Formula & Space group & Method & Fermi-level density of states [per eV per atom] \\
\hline
Mg4Pd3Ag & R-3m & r²SCAN & 0.33 \\
MgZrRhPd & F-43m & r²SCAN & 0.55 \\
Mo$_{5}$W & #12 & r²SCAN & 0.51 \\
CoFe$_{7}$ & #229 & r²SCAN & 0.74 \\
Cu$_{2}$NiHf$_{3}$ & #65 & r²SCAN & 1.01 \\
NbBaS$_{3}$ & #221 & r²SCAN & 0.28 \\
NiHfSi$_{3}$ & #65 & r²SCAN & 0.18 \\
Cu$_{3}$PtCa$_{3}$ & #12 & r²SCAN & 0.32 \\